DFT results

Mn2FeCoP2 [Pmc21, no. 26]; r2SCAN; net moment: 0.00 μB per atom
CoTaTe3 [P21/m, no. 11]; r2SCAN (remark: the magnetic order is undecided); largest atomic moment: 1.64 μB; magnetisation: 0.00 T; size of the spin polarisation at Fermi level: 0.00 %; lead of parallel spins over the best other order: -2 meV per magnetic atom
Zr26FeP27 [Fm-3m, no. 225]; PBEsol; bulk modulus: 144 GPa
Zr2Ir [I4/mcm, no. 140]; LDA; volume: 19.2 Å³ per atom
BaTi2O5 (001) [C2, no. 5]; r2SCAN (remark: may be polar); surface energy: 1.52 J/m²
Ca3LaIr [C2/m, no. 12]; r2SCAN; density: 4.32 g/cm³; cohesive energy: 3.80 eV/atom; states at Fermi level: 0.82 per eV per atom
Ca2AgZn3 [Cm, no. 8]; r2SCAN+rVV10; energy of formation: -0.29 eV per atom
ScHf4TaGe4 [P4/m]; PBEsol; bulk modulus: 143 GPa
Sr2Nb5O9 (001) [P4/mmm, no. 123]; r2SCAN (remark: on the Sr side of (001), C next to Sr, H to Nb and Sr); barrier to splitting gaseous CH4 in r2SCAN: 0.90 eV; transition-state energy for splitting CH4 in r2SCAN: 0.90 eV
Chevrel phase CaMo6S8 (11-20); r2SCAN; adsorption energy of whole CH4 in r2SCAN: -0.25 eV
CaAg2O4 [I41/a, no. 88]; r2SCAN; volume: 12.7 Å³ per atom
NaSrTa2O6 [Cmmm]; r2SCAN; energy of formation: -3.04 eV per atom
Y2Ag5Al5 [Pmmm, no. 47]; r2SCAN; energy of formation: -0.35 eV per atom
Na15Ba12MoAs16 [Cm, no. 8]; HSE06; calculated band gap: 0.00 eV
MgCrO4 (114) [I41/a, no. 88], spin-restricted; r2SCAN; surface energy: 0.38 J/m²
MgTaN2 [I41/amd, no. 141]; r2SCAN; calculated band gap: 0.00 eV